Calculated properties

TiPt2Zn3 intermetallic (space group No. 12) by r²SCAN → elastic stiffness constant C44 85.7 GPa, elastic stiffness constant C55 50.7 GPa, elastic stiffness constant C66 70.6 GPa, elastic stiffness constant C15 -12.9 GPa, elastic stiffness constant C25 9.5 GPa, elastic stiffness constant C35 18.8 GPa
thallium lanthanum yttrium sulfide (Tl2LaYS4) (space group No. 10) by r2SCAN+rVV10 shifted to the HSE06 gap → real part of the refractive index for E ∥ b at 589 nm 2.72, n (E ∥ a, λ = 589 nm) 2.72, refractive index at 589 nm normal to the ab plane 2.78
Co8Ga intermetallic (space group No. 139) by r²SCAN → 400–700 nm absorption cross section per volume of a sphere in water in the small-particle limit 16 μm²/μm³, 700–1350 nm absorption cross section per volume of a sphere in water in the small-particle limit 3.8 μm²/μm³
CuCo4FeSe8 (space group F-43m) by r²SCAN → electric field gradient Vzz at Cu -0.039 ×10²¹ V/m², EFG asymmetry parameter η at the Cu site 0.00, Cu NQCC (absolute value) 0.208 MHz, highest NQR transition frequency for Cu 0.104 MHz, electric field gradient Vzz at Co -2.23 ×10²¹ V/m², EFG asymmetry parameter η at the Co site 0.00
vanadium nickel ruthenium germanide (VNiRuGe) (space group No. 119) by r²SCAN → elastic stiffness constant C11 286 GPa, elastic stiffness constant C12 208 GPa, elastic stiffness constant C13 194 GPa, elastic stiffness constant C33 319 GPa, elastic stiffness constant C44 66.6 GPa, elastic stiffness constant C66 137 GPa
La5Pd5Au2 (space group C2/m) by r²SCAN → 400–700 nm absorption cross section per volume of a sphere in water in the small-particle limit 19 μm²/μm³, 700–1350 nm absorption cross section per volume of a sphere in water in the small-particle limit 7.3 μm²/μm³
lithium thallium plutonium chloride (LiTlPuCl6) (space group No. 163) by r2SCAN+rVV10 → Js 0.18 T
BaAu2SiSeS3 (space group No. 1) by r2SCAN+rVV10 → formation energy per atom -0.94 eV/atom
thallium erbium scandium selenide (Tl3ErSc2Se6) (space group No. 12) by r2SCAN+rVV10 → atomic volume 26.4 Å³ per atom
C5H10ErNO8 (space group No. 4) by HSE (remark: 4f levels left out) → calculated smallest direct gap 6.44 eV
Zr2Tc intermetallic (space group No. 63) by r²SCAN → formation energy per atom -0.31 eV/atom
cesium sodium zinc oxide (CsNaZn3O4) (space group No. 8) by r²SCAN → average QTAIM charge of Cs 0.79 e, average QTAIM charge of Na 0.85 e, average QTAIM charge of Zn 1.23 e, average QTAIM charge of O -1.34 e